| Compound | System | Functional | Bader charge of the reacting W atom at the transition state [e] | Bader charge of the reacting Si atom at the transition state [e] | Bader charge of the reacting O atom at the transition state [e] |
|---|---|---|---|---|---|
| clean tungsten (110) surface | reaction APTES → Si(OEt)2(C3H8N)* + OEt* (APTES = (3-aminopropyl)triethoxysilane), supercell area of 1.13 nm² | r²SCAN+rVV10 | 0.34 | 2.03 | -1.23 |